Computed values

r2SCAN+U run on cubic double perovskite CrSr2SbO6 finished: mean spins with what they induce (Cr) = 3 μB
DFT-r2SCAN run on L12 Pd3Mn finished: absorption of a small sphere in water (400 to 700 nm) = 16 μm²/μm³, absorption of a small sphere in water (700 to 1350 nm) = 4.6 μm²/μm³
r2SCAN+rVV10 run on NbBaTlS4 (Pnma) finished: nearest neighbours (Nb–S) = 2.25 Å, nearest neighbours (Ba–S) = 3.17 Å, nearest neighbours (Tl–S) = 3.25 Å
r2SCAN+rVV10 run on ordered Hg0.5Zn0.5S (Pnma) finished: volume = 22 Å³/atom
DFT-r2SCAN run on ordered Cu7In0.5Ga0.5 (P4/mmm) finished: states at the Fermi level = 0.30 per eV per atom
DFT-HSE06 run on C8H12ClNO6 (P-1) finished: computed least direct gap = 5.06 eV, computed band gap with spin-orbit coupling = 5.03 eV
DFT-r2SCAN run on SnCrNaS4 (Pm) finished: mean spins with what they induce (Cr) = 3 μB
r2SCAN+U run on CoCuF5 (C2/c) finished: electrons per atom (filled shells, Cu 3d) = 9.1, band centre from the valence band top (filled shells, Cu 3d) = -2.45 eV, electrons per atom (filled shells, Co 3d) = 6.6, band centre from the valence band top (filled shells, Co 3d) = -4.48 eV, electrons per atom (filled shells, F 2p) = 5.7, band centre from the valence band top (filled shells, F 2p) = -2.54 eV
DFT-r2SCAN run on Ir9LaCa2 (R-3m) finished: width of hyperbolic range = 0.00 eV, mean interband ε2 from 800 to 2500 nm = 64
DFT-r2SCAN run on LiAu2Zn2 (C2/m) finished: quadrupole coupling size (Zn) = 4.65 MHz, highest NQR line (Zn) = 1.27 MHz
DFT-r2SCAN run on Al2Pd3Mg (P4/mmm) finished: reflectance (450 nm) = 31 %, reflectance (550 nm) = 61 %, reflectance (633 nm) = 79 %, reflectance (650 nm) = 82 %
r2SCAN+rVV10 run on C10H17ON (P1) finished: electron mass (at 3° from c) = 2.3 m_e, electron mass (at 17° from a) = 2.7 m_e, electron mass (at 14° from the normal to the ac plane) = 4.4 m_e
r2SCAN+rVV10 run on Bi4InAg3Sr2 (P-4m2) finished: volume = 29 Å³/atom
DFT-r2SCAN run on GaPO4 (R-3) finished: electrons per atom (filled shells, Ga 4s) = 0.5, band centre from the valence band top (filled shells, Ga 4s) = -7.39 eV, electrons per atom (filled shells, Ga 4p) = 0.8, band centre from the valence band top (filled shells, Ga 4p) = -4.42 eV, electrons per atom (filled shells, P 3p) = 1.0, band centre from the valence band top (filled shells, P 3p) = -4.75 eV
DFT-HSE06 run on Pu2PaCs2Se6 (C2/m) finished: computed least direct gap = 2.22 eV
DFT-r2SCAN run on tetragonal LaC2 finished: nearest neighbours (C–C) = 1.29 Å, nearest neighbours (La–C) = 2.64 Å